Relaxed structures from a DFT study of C on O's site next to Ta on Hf's site in HfO2 (P21/c); on the O site with 4 Hf at a mean 2.20 Å

They can include metastable forms, forms that only their symmetry keeps from distorting, and reference structures, such as a clean host or a free molecule. Many lattices were held, and may come from another functional. Learned potentials proposed many of the starting structures, and made any amorphous part.

A supercell with the defect (1 C, 47 Hf, 95 O and 1 Ta atoms, charge -2, net moment 1 μB), relaxed in HSE06:
144
Lattice="-4.2489 10.3633 -5.2169 4.2489 10.3633 5.2169 11.0918 -5.1816 -5.2374" pbc="T T T"
Ta 7.669 5.379 -8.967
O 6.106 6.52 -7.924
O 6.654 3.87 -7.666
O 6.656 9.03 -7.733
O 8.496 0.887 -7.051
O 8.484 11.234 -7.054
O 8.448 6.025 -7.037
O 3.347 6.052 -7.022
Hf 5.085 4.967 -6.756
Hf 5.084 10.148 -6.76
Hf 7.302 2.376 -6.322
Hf 7.305 7.543 -6.333
Hf 2.184 7.555 -6.304
O -1.148 8.604 -6.055
O 9.004 -1.687 -6.015
O 3.898 3.469 -6.012
O 9.019 3.463 -6.024
O 3.91 8.642 -6.03
O 9.027 8.631 -6.044
O 10.811 -3.815 -5.367
O 10.846 1.268 -5.354
O 10.852 6.432 -5.351
O 5.736 1.262 -5.345
O 0.645 6.426 -5.335
O 5.738 6.442 -5.331
O 0.629 11.612 -5.342
O 5.714 11.62 -5.345
O 10.843 11.564 -5.342
O 6.208 3.925 -5.092
O 1.121 9.107 -5.103
O 6.223 9.112 -5.129
O -2.173 12.054 -4.451
O 8.046 12.06 -4.459
O 8.047 1.719 -4.428
O 2.942 6.903 -4.417
O 8.046 6.898 -4.434
O 2.927 12.084 -4.422
Hf 4.659 7.992 -4.151
Hf 9.77 7.979 -4.153
Hf 9.835 13.239 -4.185
Hf 9.785 -2.378 -4.146
Hf 4.646 2.81 -4.141
Hf 9.766 2.81 -4.149
Hf -0.49 8.001 -4.143
Hf -0.49 13.154 -4.145
Hf 4.649 13.17 -4.144
Hf 6.876 0.218 -3.704
Hf 11.99 0.222 -3.716
Hf 1.755 5.402 -3.697
Hf 6.87 5.399 -3.702
Hf 12.007 5.386 -3.686
Hf 1.751 10.577 -3.698
Hf 6.891 10.594 -3.721
Hf 11.99 10.587 -3.722
Hf 6.882 15.758 -3.695
O 8.589 -0.862 -3.418
O 3.474 4.312 -3.41
O 8.578 4.306 -3.421
O -1.638 9.501 -3.404
O 3.478 9.496 -3.427
O 8.596 9.487 -3.429
O 3.472 14.669 -3.428
O 8.561 14.661 -3.387
O 5.315 1.34 -2.734
O 10.418 1.329 -2.743
O 0.199 6.522 -2.725
O 5.306 6.517 -2.729
O 10.408 6.511 -2.742
O 0.189 11.698 -2.722
O 5.311 11.696 -2.737
O 10.445 11.706 -2.731
O 5.299 16.883 -2.735
O 5.792 -1.336 -2.506
O 10.878 3.844 -2.514
O 0.674 3.852 -2.496
O 5.78 3.852 -2.493
O 0.674 9.035 -2.494
O 5.786 9.021 -2.523
O 10.898 9.023 -2.51
O 0.665 14.202 -2.495
O 5.772 14.209 -2.501
O 2.529 0.88 -1.844
O 7.611 0.872 -1.813
O 2.503 6.058 -1.812
O 7.616 6.052 -1.819
O 12.717 6.065 -1.818
O 2.506 11.234 -1.819
O 7.619 11.237 -1.827
O 2.494 16.382 -1.825
Hf 9.343 10.154 -1.55
Hf 4.218 -0.225 -1.537
Hf -0.894 4.963 -1.523
Hf 4.217 4.966 -1.523
Hf 9.335 4.964 -1.538
Hf -0.917 10.146 -1.539
Hf 4.226 10.146 -1.548
Hf -0.887 15.327 -1.524
Hf 4.194 15.339 -1.533
Hf 1.332 2.358 -1.09
Hf 6.434 2.377 -1.086
Hf 11.567 2.371 -1.084
Hf 11.567 7.55 -1.096
Hf 1.32 7.563 -1.088
Hf 6.443 7.56 -1.098
Hf 1.322 12.729 -1.082
Hf 6.442 12.744 -1.095
Hf 1.276 17.995 -1.054
O 3.042 3.465 -0.809
O 8.149 3.463 -0.814
O 13.186 3.514 -0.813
O 8.163 8.643 -0.826
O 3.042 8.651 -0.815
O 3.046 13.811 -0.802
O 4.879 6.44 -0.123
O 9.986 6.441 -0.131
O 4.878 11.614 -0.13
O 5.343 3.922 0.112
O 10.445 3.93 0.108
O 0.247 3.952 0.111
O 0.24 9.102 0.118
O 5.362 9.109 0.063
O 10.459 9.119 0.101
O 0.251 14.261 0.119
O 5.35 14.28 0.117
C 0.317 19.519 0.112
O 2.071 6.895 0.785
O 7.183 6.907 0.787
O 12.288 6.912 0.799
O 2.082 12.06 0.793
O 7.187 12.084 0.78
O 2.131 17.188 0.778
Hf 3.791 7.995 1.072
Hf 8.904 7.988 1.066
Hf 3.79 13.164 1.084
Hf 6.005 5.407 1.541
Hf 6.01 10.571 1.504
O 2.603 4.301 1.801
O 2.602 9.459 1.82
O 7.745 9.503 1.776
O 2.603 14.639 1.826
O 4.411 6.514 2.487
O 4.468 11.7 2.484
O 4.954 9.026 2.617
Hf 3.417 10.127 3.742
